Computed values

* amorphous Ga-Zn oxide (Ga:Zn = 5:1), Ga atom (bonded to 5 O; 3.27 Å from the defect) (the higher in coupling of 2 such) at an O vacancy (charge 0; the missing O was bonded to 3 Ga; nearest metals Ga at 1.5 Å, Ga at 1.5 Å, Ga at 2.4 Å, Ga at 2.9 Å and Ga at 3.3 Å): LAK on r2SCAN geometries (remark: such values missed their lab check; a learned potential made the glass) ⁷¹Ga quadrupolar coupling constant C_Q 21.1 MHz